crystal; symmetry; case; method; remark; result
SO₂ on (2×1) Si₀.₅Ge₀.₅(100) with the dimer dangling bonds saturated by hydrogen, one H per dimer atom; -; coverage 0.82 × 10¹⁴ cm⁻², molecular state; r2SCAN+rVV10; "not checked against measurements; one random arrangement of the alloy"; adsorbate binding energy E_b (more negative = stronger binding) -0.27 eV
amorphous InGaZnO4 (cooled at 270 K/ps); -; "O atom (bonded to 1 In, 1 Ga and 2 Zn; 3.53 Å from the defect) at interstitial H (charge +1; as a hydroxyl; nearest metals In at 2.4 Å, In at 2.6 Å, Zn at 2.8 Å, Zn at 2.8 Å and Ga at 2.8 Å)"; LAK on r2SCAN geometries; "such values missed their lab check; a learned potential made the glass"; ¹⁷O quadrupolar coupling constant C_Q -2.40 MHz
Zn and Si co-doped wurtzite GaN (8.33% and 8.33% of cation sites, respectively); -; (0001) film, equibiaxial strain 0%, one SQS realization (Ga₄₀Zn₄Si₄N₄₈), single polarization domain; DFT (PBEsol); not checked against measurements; "elastic constant C11 339 GPa; elastic constant C12 128 GPa; elastic constant C13 95 GPa; elastic constant C33 373 GPa; elastic constant C44 90 GPa"
gaseous WF3Cl2; -; name: dichlorotrifluorotungsten; ωB97X-D3(BJ); -; "largest Cl–W–F bond angle 175 deg; smallest F–W–F valence angle 88 deg; largest fluorine–tungsten–fluorine bond angle 135 deg"
wurtzite ZnO; P63mc; As on O's site, neutral, 1 unpaired electron, 1e20 defects/cm³, averaged over directions; HSE06 (partly with r2SCAN force constants) + T-matrix and Boltzmann transport; "the same calculation in r2SCAN missed its lab check; leaves out scattering by the defect's spin or reorientation"; "lattice thermal conductivity κ_L at 300 K in the mass-only approximation for defect scattering 47.3 W/mK; κ_lat at 300 K with the defect modeled as a pure force-constant perturbation 26.5 W/mK"
a free-standing (001) film of 6 cation layers cut from antipolar orthorhombic (Pbca) HfO2; -; indexed on a 10.0 × 5.2 × 5.0 Å cell, at +1.5% biaxial strain, bare; r2SCAN+rVV10; "not checked against measurements; the k-mesh can miss a band edge"; "mean IE of the two faces 7.23 eV; electron affinity referenced to the mean vacuum level of the two surfaces 3.15 eV; calculated energy gap (counting any surface states) 4.08 eV"
thermal ALD of NiAl on Al/Ni-terminated NiAl(110) from Ni(iPr-dad)2, then Al(C2H5)3; -; doses: 10 Pa for 2 s then 100 Pa for 10 s, with 5 s purges, iPr-dad: 1,4-diisopropyl-1,4-diazabutadiene; a mean-field microkinetic model on rev-vdW-DF2 (worse than guessing on published processes); "this model missed its lab check; the model has no sink for the precursor's carbon, so any that stays limits growth; the cycles deposit an excess of the co-reactant's metal, with solid AlN favoured; the co-reactant alone keeps depositing its own metal"; "net growth per cycle (GPC) of Al at 400 °C 1.9 atoms/nm²; net growth per cycle (GPC) of Ni at 400 °C 0.00 atoms/nm²"
parallel bilayer of PtSe2 on SnS2 midway between AbC AbC and AbC BcA stacking; -; stacking sequence read from the bottom up, capital letters denote anions, lattice-matched by strain; DFT-LDA; not checked against measurements; "E − E(AbC AbC) 32.71 meV per unit cell; interlayer distance between facing atomic planes 2.866 angstrom; potential step (top vacuum minus bottom vacuum) 17.5 mV"
the reaction TaH3Cp2* + H* → TaH2Cp2* + H2* on Si-terminated TaSi2(10-12); -; -; harmonic transition-state theory on RPBE//rev-vdW-DF2; -; "log10(k_f/s⁻¹) at 200 °C, per site at unit coverages 3.1; log10(k_f/s⁻¹) at 300 °C, per site at unit coverages 4.8; log10(k_f/s⁻¹) at 400 °C, per site at unit coverages 6.0; log10 k_b (s⁻¹ per site, unit coverages) at 300 °C -1.6"
vacancy of B beside an adatom of H in free-standing monolayer h-BN; -; -; rev-vdW-DF2; "an unsure charge correction; such values missed their lab check"; "(2−/1−) defect level above the top of the valence band 4.92 eV; defect level ε(-1/-2) with respect to the vacuum level -1.05 eV"
amorphous In-Zn oxide (In:Zn = 1:3); -; "O atom (bonded to 2 In and 2 Zn; 2.82 Å from the defect) at an O vacancy holding one H (charge -1; as H on metal; the missing O was bonded to 3 In and 1 Zn; nearest metals In at 1.7 Å, Zn at 2.0 Å, Zn at 2.2 Å, Zn at 2.7 Å and Zn at 3.0 Å)"; r2SCAN meta-GGA; "not checked against measurements; a learned potential made the glass; it may ionize in a larger cell; metals trap two of the electrons, and in HSE06 such forms are almost never as stable as charge +1; without the cell's charged background, about 0.2 eV higher per unit of positive charge; with the core hole its sign may differ"; "initial-state O 1s binding energy relative to the average for oxygen in the defect-free film 0.33 eV; initial-state O 1s core-level binding energy shift relative to the same atom in the defect-free structure 0.18 eV"
the gas-phase oxidative addition Ir(acac)(CO)2 + N2H4 → Ir(acac)(NH2)2(CO)2; -; acac: acetylacetonate; PBE0-D3(BJ)//ωB97X-D3(BJ); "the same calculation in ωB97M-V missed its lab check on activation energies; spin-contaminated"; singlet TS enthalpy relative to isolated reactants (T = 298 K) 197.5 kJ/mol